BaRh2Sb2 (space group I4/mmm) by DFT-r2SCAN => density of states N(E) averaged over approximately EF ± 0.2 eV 0.815 states/eV per atom
hexagonal TiNi₇ (space group P6̄m2) by PBEsol+SOC (remark: doubtful) => density of states N(E) averaged over approximately EF ± 0.2 eV 1.530 states/eV per atom
rhombohedral Sb₃Te₄ (space group R3̄m) by mBEEF (remark: doubtful) => density of states N(E) averaged over approximately EF ± 0.2 eV 0.479 states/eV per atom
orthorhombic BaAg₂Pd (space group Cmcm), (100)-plane biaxial strain: -0.8% by vdW-DF-cx => density of states N(E) averaged over approximately EF ± 0.2 eV 0.366 states/eV per atom
hexagonal AsS (space group P6₃mc) by PBEsol+D3(BJ) => density of states N(E) averaged over approximately EF ± 0.2 eV 0.842 states/eV per atom, avg. Fermi velocity vF 3.585 10⁵ m/s
orthorhombic NbSi₂ (space group Cmcm) by HSE12s+SOC => density of states N(E) averaged over approximately EF ± 0.2 eV 0.317 states/eV per atom
tetragonal Cd₃BeS₃Se (space group P4/mmm) by WC => density of states N(E) averaged over approximately EF ± 0.2 eV 0.139 states/eV per atom
YPdAl5 (space group P4/mmm), +1% uniaxial strain along [100], other dimensions held by HISS+SOC => density of states N(E) averaged over approximately EF ± 0.2 eV 0.260 states/eV per atom
rhombohedral KReBr₆ (space group R3̄), (0001)-plane biaxial strain: -3% by PBEsol+SOC => density of states N(E) averaged over approximately EF ± 0.2 eV 0.561 states/eV per atom, highest spin magnetic moment among all atomic sites 1.396 μ_B, max. abs. orbital moment on a single atom 0.203 μ_B
tetragonal PtNi₂In (space group I4̄m2) by MS-PBEl => density of states N(E) averaged over approximately EF ± 0.2 eV 1.312 states/eV per atom, avg. Fermi velocity vF 2.318 10⁵ m/s
tetragonal CoAl₈ (space group I4/mmm) by HSE12s => density of states N(E) averaged over approximately EF ± 0.2 eV 0.439 states/eV per atom
monoclinic Cu₂Ni₃Sn₂ (space group C2/m) by SCAN => density of states N(E) averaged over approximately EF ± 0.2 eV 0.559 states/eV per atom
Fe3Ni2 (space group I4/mmm) by WC => density of states N(E) averaged over approximately EF ± 0.2 eV 1.128 states/eV per atom, spin polarization near the Fermi level -40.25 %, highest spin magnetic moment among all atomic sites 2.614 μ_B [observed: Fe0.6Ni0.4 (alloy, Fm-3m): ordered moment 2.44 μB (polycrystal, for Fe, 298 K, disordered, neutron scattering)]
tetragonal BaRu₂SbP (space group I4mm), keeping the BaRu₂AsP lattice by rSCAN => density of states N(E) averaged over approximately EF ± 0.2 eV 0.371 states/eV per atom
rhombohedral CoSnBi (space group R3̄m) by r2SCAN+D3(BJ) => density of states N(E) averaged over approximately EF ± 0.2 eV 0.586 states/eV per atom
CaCe3Se4 (space group Cmmm) by WC => density of states N(E) averaged over approximately EF ± 0.2 eV 2.821 states/eV per atom, spin polarization near the Fermi level 71.55 %, highest spin magnetic moment among all atomic sites 0.907 μ_B
VNbTiRu3 (space group P4mm) by MN15-L => density of states N(E) averaged over approximately EF ± 0.2 eV 0.821 states/eV per atom
monoclinic Pd₄AuIn (space group C2/m), (001)-plane biaxial strain: -1.6% by DFT (LDA) => density of states N(E) averaged over approximately EF ± 0.2 eV 0.447 states/eV per atom
θ-Al₂Cu, -2.25% [100] uniaxial strain, lateral dimensions fixed by DFT (LDA) => density of states N(E) averaged over approximately EF ± 0.2 eV 0.331 states/eV per atom, strain energy 4.549 meV per atom, uniaxial stress (+ tensile, − compressive) -4.710 GPa
Ag7Cu (space group P4/mmm), -2% biaxial strain in the (110) plane by vdW-DF-cx => density of states N(E) averaged over approximately EF ± 0.2 eV 0.275 states/eV per atom
rhombohedral AgTi₄ (space group R3̄m) by DFT-HSE06 => density of states N(E) averaged over approximately EF ± 0.2 eV 0.760 states/eV per atom
tetragonal Ti₆CoAg (space group I4/mmm) by DFT (LDA) => density of states N(E) averaged over approximately EF ± 0.2 eV 1.138 states/eV per atom
tetragonal Zr₂MnZn (space group P4/mmm), under 7.5 GPa by DFT (LDA) => density of states N(E) averaged over approximately EF ± 0.2 eV 0.700 states/eV per atom, avg. Fermi velocity vF 3.868 10⁵ m/s
EuCa6 (space group R-3) by DFT-PBEsol => density of states N(E) averaged over approximately EF ± 0.2 eV 1.387 states/eV per atom, spin polarization near the Fermi level 9.68 %, highest spin magnetic moment among all atomic sites 7.122 μ_B